## the third intermediate in the aqueous cleavage of the Si-O bond of Si(OSiH3)(OH)2-OH (a cluster model of SiO2) by HF2⁻ with NH4⁺, 3 further explicit waters, etchant at 1 mol/L, its parts already together, associative path; at this point: adduct
ωB97M-V/SMD//B3LYP-D4 results
Si-O Wiberg bond order (bond to the leaving group): 0.41
intrinsic atomic orbital charge on the central Si: 1.91 e
intrinsic atomic orbital charge on the leaving O: -0.73 e
Si-F Wiberg bond order (new bond): 0.50

## second intermediate in the aqueous cleavage of the Si-O bond of Si(CH2CH2CF3)(OH)2-OSiH3 (a cluster model of a low-k film or a silane's monolayer) by HF, 3 further explicit waters, etchant at 1 mol/L, associative path; at this point: adduct
ωB97M-V/SMD//B3LYP-D4 results
Si-O Wiberg bond order (bond to the leaving group): 0.32
intrinsic atomic orbital charge on the central Si: 1.84 e
intrinsic atomic orbital charge on the leaving O: -0.85 e
Si-F Wiberg bond order (new bond): 0.52

## second transition state in the aqueous cleavage of the Si-O bond of Si(OH)2F-OH by two HF, 3 further explicit waters, etchant at 1 mol/L, its parts already together, associative path; at this point: Si-O breaks
ωB97M-V/SMD//B3LYP-D4 results
Si-O Wiberg bond order (bond to the leaving group): 0.24
intrinsic atomic orbital charge on the central Si: 2.00 e
intrinsic atomic orbital charge on the leaving O: -0.73 e

## intermediate 3 for the water-mediated scission of the Si–O bond in Si(OSiH₃)(OH)₂–OH (model cluster for SiO₂) in aqueous solution, 3 further explicit waters, in pure water, associative path; at this point: adduct
ωB97M-V/SMD//B3LYP-D4 results
Si-O Wiberg bond order (bond to the leaving group): 0.36
intrinsic atomic orbital charge on the central Si: 1.88 e
intrinsic atomic orbital charge on the leaving O: -0.71 e

## first transition state in the aqueous cleavage of the Si-O bond of Si(CH2OH)(OH)2-OSiH3 (a cluster model of a low-k film or a silane's monolayer) by F⁻, 3 further explicit waters, etchant at 1 mol/L, associative path; at this point: Si-F forms
ωB97M-V/SMD//B3LYP-D4 results
Si-O Wiberg bond order (bond to the leaving group): 0.63
intrinsic atomic orbital charge on the central Si: 1.78 e
intrinsic atomic orbital charge on the leaving O: -1.03 e
Si-F Wiberg bond order (forming bond): 0.23

## fourth transition state in the aqueous cleavage of the Si-O bond of Si(OH)3-OB(OH)2 (a cluster model of borosilicate glass) by HF with H3PO4, 3 further explicit waters, etchant at 1 mol/L, its parts already together, associative path; at this point: Si-O breaks
ωB97M-V/SMD//B3LYP-D4 results
Si-O Wiberg bond order (bond to the leaving group): 0.24
intrinsic atomic orbital charge on the central Si: 1.97 e
intrinsic atomic orbital charge on the leaving O: -0.72 e

## second transition state in the aqueous cleavage of the Si-O bond of Si(OH)F2-OSi(OH)3 (a cluster model of SiO2) by two HF, 3 further explicit waters, etchant at 1 mol/L, its parts already together, associative path; at this point: 3 H transfers
ωB97M-V/SMD//B3LYP-D4 results
Si-O Wiberg bond order (bond to the leaving group): 0.66
intrinsic atomic orbital charge on the central Si: 2.03 e
intrinsic atomic orbital charge on the leaving O: -1.02 e

## 2nd intermediate of water cleaving the Si–O bond of SiF₃–OSi(OH)₃ (cluster model, SiO₂) in aqueous solution, 4 further explicit waters, in pure water, associative path; at this point: adduct
ωB97M-V/SMD//B3LYP-D4 results
Si-O Wiberg bond order (bond to the leaving group): 0.68
intrinsic atomic orbital charge on the central Si: 2.01 e
intrinsic atomic orbital charge on the leaving O: -1.02 e